Calculated properties

compound; space group; theory; remark; mixing enthalpy with respect to Cm Li2BaSiSSe3 and Cm Li2BaSiSTe3 [meV atom⁻¹]
BaLi2SiSTeSe2; Cm; hybrid DFT (HSE06); doubtful: it includes the strain energy of another functional's geometry; 6.257